r2SCAN run on Ga4CdON4 [R3m], temperature: 300 finished: phonon thermal conductivity along the c axis at 300 K from r2SCAN Boltzmann transport calculations = 17.67 W/(m K)
r2SCAN+U run on CrO2 [Pbcn] finished: CV/V (r2SCAN+U, harmonic, T = 298 K) = 3.16 MJ/(m³·K)
TASK run on Mg4SiN4 [Cmcm] finished: calculated difference between the minimum direct gap and the fundamental gap with the TASK functional = 0.00 eV
r2SCAN+U run on VLuO3 [Pnma] finished: V/N = 10.9 Å³/atom